Q: What does r2SCAN give for ordered Sn₀.₅Ge₀.₅N in Ima2?
A: The a-axis lattice constant is 5.660 angstrom, the b lattice parameter is 7.730 angstrom, the cell length c is 5.088 angstrom, the ρ is 6.545 g/cm³, the mean nearest-neighbour distance is 1.952 angstrom and the average distance between Ge and its 4 nearest neighbours is 1.877 angstrom.

Q: What does MEAM (force field) give for the VCo (110) surface in Pm3̄m (8.1 Å thick layer)?
A: The γ_surf is 2.33 J/m².